DFT results

Crystal  Symmetry  System  Functional  Result
ordered Bi2Se0.5S0.5  #164  neutral S vacancy, cell size N_atoms = 36  PBE+D3(BJ)  density of states within about 0.4 eV of the Fermi level 0.342 states/eV per atom
D022 VAl3  I4/mmm  Ta substituting for V, 11.1% Ta  r2SCAN+SOC  density of states within about 0.4 eV of the Fermi level 0.197 states/eV per atom
AlInNSb  #156  neutral antisite Sb on the Al sublattice, cell size N_atoms = 36  vdW-DF-C09  density of states within about 0.4 eV of the Fermi level 0.258 states/eV per atom
Mn2P  P-62m  As substituting for P (site 2 of 2), 16.7% As  DFT (LDA)  density of states within about 0.4 eV of the Fermi level 1.030 states/eV per atom; spin polarisation near the Fermi level 18.86 %; net spin moment of the cell 19.89 μB; largest spin moment on one atom 2.593 μB